DFT results

tetragonal YOCl (P4/nmm, tetragonal), +3.38% shear strain between [001] and [100] by r²SCAN -> low-frequency dielectric constant 16.1
AlSe, two-dimensional (2D) nanosheet, +0.75% uniaxial strain along a shortest lattice vector by LDA -> effective mass of electrons 0.34 m0